rev-vdW-DF2 run on Li2PdAg2 (R-3m) finished: magnetic moment = 0.00 μB/atom
r²SCAN run on D03 TaW₃ finished: bulk modulus = 292 GPa
r2SCANh run on ZnMoN₂ (P6₃/mmc) finished: computed minimum direct band gap = 2.26 eV, computed E_g (with SOC) = 1.29 eV, ρ = 8.03 g/cc, energy above the lowest-energy combination of other phases = 17 meV/atom
MPB, on r2SCAN with the gap of HSE06 run on LiRuAlH₆ (R3) finished: minimum center-to-center spacing of two waveguides at a wavelength of 450 nm = 661 nm
r2SCAN+rVV10 run on antimonselite (antimony selenide) finished: magnetic moment = 0.00 μB/atom
r2SCAN+DMFT at 600 K with a fixed double counting, paramagnetic, with an assumed rate for phonons run on CrGe5Te6Se (R3m), double counting: fixed, bands: r2scan, kelvin: 600 (remark: with mostly assumed scattering) finished: electrical resistivity at 600 K from dynamical mean-field theory = 153 uOhm cm, DMFT Seebeck coefficient at 600 K = 16 uV/K
r2SCAN+rVV10 run on CdHfN₂ (I4̄2d) finished: ρ = 8.60 g/cc, energy above the lowest-energy combination of other phases = 177 meV/atom, crystal binding energy relative to isolated atoms = 5.37 eV atom⁻¹
r2SCAN+U run on (121) Au₄WO₅ surface (I4̄) (remark: may be polar) finished: specific surface energy = 0.36 J/m2
r²SCAN run on Li3N (Fm-3m) finished: magnetic moment = 0.00 μB/atom
r²SCAN run on (111) Nb₃W surface (Pmma) finished: electron work function = 4.07 eV
r²SCAN run on Bi2Te (P-3m1) finished: visible light transmission (VLT) at 10 nm film thickness = 8 %, LSPR quality factor −ε′/ε″ (λ = 532 nm) = 0.12, reflectivity R(λ = 532 nm) = 68 %, reflectance difference between polarizations at 532 nm = 3 points
r²SCAN run on (101) chalcopyrite silver aluminum selenide surface finished: specific surface energy = 0.41 J/m2